{"formula": "amorphous SiO2 surface with an OH density of 4.1 nm⁻²", "case": "reaction O-H* + Si(nBu)(OH)3 → O-Si(nBu)(OH)2* + H2O (Si(nBu)(OH)3 = butyltrihydroxysilane), 1.45 nm² supercell, gas pressure 10 Pa", "xc": "transition-state theory on HSE06-D3(BJ)//r2SCAN+rVV10", "remark": "r2SCAN+rVV10 missed its lab check on sticking probabilities; one patch of a glass that a learned potential made; the slab has a lower form; with estimated vibrations", "log10 of the rate constant of the reaction from the adsorbed state in s⁻¹ (250 °C)": 0.2}